Crystal	Functional	Remark	Log10 of the rate constant in cm³ molecule⁻¹ s⁻¹ (100 °C, high-pressure limit)	Log10 of the rate constant in cm³ molecule⁻¹ s⁻¹ (200 °C, high-pressure limit)	Log10 of the rate constant in cm³ molecule⁻¹ s⁻¹ (300 °C, high-pressure limit)	Log10 of the rate constant in cm³ molecule⁻¹ s⁻¹ (400 °C, high-pressure limit)
abstraction Nb(CH3)3Cl2(g) + O(g) → Nb(CH2)(CH3)2Cl2(g) + OH(g)	transition-state theory with Eckart tunneling on ωB97M-V//ωB97X-D3(BJ)	not checked against measurements; the pair may be trapped as a complex	-13.1	-12.7	-12.4	-12.1